Computed values

α-gallium mononitride, complex formed by a Mn substitutional on Ga and a H interstitial defect, charge 0, spin 5/2, about C3v symmetry, nucleus: Ga with 4 N at 1.90 to 1.96 Å, 3.28 Å from the atom with the most spin, mean of 6 alike by r2SCAN on HSE06 geometries -> ⁶⁹Ga quadrupolar coupling constant CQ -9.68 MHz, net spin within the atom's Voronoi cell 0.011 electrons